CH3N(CH3)CH2CHNCH3/NiAl(100) (Al-terminated) by detailed balance with unit sticking on r2SCAN+rVV10//rev-vdW-DF2 (remark: the same calculation in rev-vdW-DF2 missed its lab check on binding energies) → log10 k_des (s⁻¹) at 200 °C -18.5, log10 k_des (s⁻¹) at 300 °C -11.7, log10 k_des (s⁻¹) at 400 °C -7.0